{"formula": "thallium yttrium bismuth telluride (Tl3YBi2Te6)", "sg": "C2/m", "xc": "r2SCAN+rVV10", "6p-projected electron count per Bi site in the occupied bands": 2.5, "5s-projected electron count per Te site in the occupied bands": 1.8, "occupied Te 5s band center relative to the valence band maximum [eV]": -10.84, "5p-projected electron count per Te site in the occupied bands": 4.4, "occupied Te 5p band center relative to the valence band maximum [eV]": -2.29}
{"formula": "Y-Zr-Pt compound Y2ZrPt9", "sg": "P4/mmm", "xc": "r2SCAN meta-GGA", "second-order elastic constant C11 [GPa]": 285, "second-order elastic constant C12 [GPa]": 161, "second-order elastic constant C13 [GPa]": 157, "second-order elastic constant C33 [GPa]": 284, "second-order elastic constant C44 [GPa]": 104, "second-order elastic constant C66 [GPa]": 106}